Calculated properties

formula & symmetry & functional & result \\
\hline
BaGa$_{2}$GeO$_{6}$ & C2/c & r2SCAN shifted to the HSE06 gap & RI (long-wavelength limit) 1.73; electronic contribution to the dielectric constant 3.01; real part of the complex refractive index at 589 nm 1.76; long-wavelength Δn 0.085; Δn(589 nm) 0.090; Abbe coefficient 41 \\
TiPtCu$_{2}$ & P2$_{1}$/m & DFT (r2SCAN) & PDOS(E$_{F}$) of titanium 3d orbitals per eV per atom of Ti 1.33; PDOS(E$_{F}$) of platinum 5d orbitals per eV per atom of Pt 0.24; PDOS(E$_{F}$) of copper 3d orbitals per eV per atom of Cu 0.16 \\